HSE run on AcOBr (P4/nmm) finished: calculated band gap E_g = 5.50 eV
TM run on Zr3MoC2N2 (Cm), (010) surface, 8.0 Å film finished: calculated band gap E_g = 0.00 eV
HISS run on Hg2Rb4O (C2/m), (110) surface plane, film 4.1 angstroms in thickness finished: calculated band gap E_g = 0.00 eV
LDA+U run on VBiSrO5 (P-1) finished: calculated band gap E_g = 3.06 eV
r2SCAN+SOC run on CaSb (P6_3/mmc), (11-20) surface plane, film 14.2 angstroms in thickness finished: calculated band gap E_g = 0.00 eV
N12 run on Al4RhY2Ge2 (I4/mmm) finished: calculated band gap E_g = 0.00 eV
r²SCAN run on V2Fe (P-3m1), (11-20) surface, 8.1 Å film finished: calculated band gap E_g = 0.00 eV
HSE run on La2Sb (Pnma), (100) surface plane, film 10.3 angstroms in thickness finished: calculated band gap E_g = 0.00 eV; vs lab value: bulk La2Sb (I4/mmm): band gap 0 eV (a metal, no gap)
r²SCAN run on TiZrHf3Se10 (Cm) finished: calculated band gap E_g = 0.35 eV
HLE17 run on In2ZnSe2S2 (Cmm2) finished: calculated band gap E_g = 1.65 eV
HISS run on YbNi2P2 (I4/mmm), (100) surface, 11.5 Å film finished: calculated band gap E_g = 0.00 eV
HSEsol run on MAX-phase V2CGe, (11-20) surface plane, film 4.5 angstroms in thickness finished: calculated band gap E_g = 0.00 eV; vs lab value: bulk V2CGe (MAX phase, P63/mmc): band gap 0 eV (a metal, no gap)
HSE run on AlCo2Si, (110)-cut slab, thickness: approx. 8 Å, indexing: ordered cell, substitution: Zn for outermost Al finished: calculated band gap E_g = 0.00 eV
GGA-PBEsol run on Al3Zr2 (P4/m), (110) surface plane, film 14.0 angstroms in thickness finished: calculated band gap E_g = 0.00 eV
HSE run on PbAgCs2Br5Cl (I4mm) finished: calculated band gap E_g = 0.00 eV
HSE run on ScInO3 (R3m), (11-20) surface plane, film 3.4 angstroms in thickness finished: calculated band gap E_g = 3.57 eV
HISS run on NiK2F6 (Fm-3m), (110) surface plane, film 5.7 angstroms in thickness finished: calculated band gap E_g = 5.67 eV
LDA run on TaSn2TiS8 (P2/m), 2D slab, 3 layers thick finished: calculated band gap E_g = 0.00 eV
RS-DDH run on ThZrN2I2 (P4mm) finished: calculated band gap E_g = 2.69 eV
HSE run on Zr2TeSe (Amm2) finished: calculated band gap E_g = 0.00 eV
HSE run on RbSb (P2_1/c), (010) surface plane, film 10.7 angstroms in thickness finished: calculated band gap E_g = 0.23 eV; vs lab value: bulk RbSb (phase not stated): band gap 0.88 eV
HISS run on CaSrNI (R-3m), (11-20) surface plane, film 3.9 angstroms in thickness finished: calculated band gap E_g = 2.23 eV
HSE run on Ti2MgC (R-3m), (11-20) surface plane, film 9.2 angstroms in thickness finished: calculated band gap E_g = 0.00 eV
HSE run on β-Si3N4 finished: calculated band gap E_g = 5.81 eV; vs lab value: Si3N4 (amorphous): band gap 5.0 eV (stoichiometric)